La2NiTe [R-3m] was studied in HSE03, where its density of states N(E) averaged over approximately EF ± 0.2 eV equals 0.365 states/eV per atom and its ⟨vF⟩ equals 2.358 10⁵ m/s.